* methyl-terminated amorphous SiO2 with residual OH (2.8 Si-CH3 and 1.4 OH per nm²), a model of SiOCH, RuO4 adsorbed on a full inhibitor layer of (dimethylamino)dimethyl(octyl)silane (bound by SiMe2(nOct)(NMe2) + H* → SiC10H23* + C2H7N; 0.7 per nm²), in-plane cell area 1.45 nm²: rev-vdW-DF2//r2SCAN+rVV10 (remark: not checked against measurements; one patch of a glass that a learned potential made; the slab may have a lower form) non-dissociative adsorption energy (negative if bound) -0.34 eV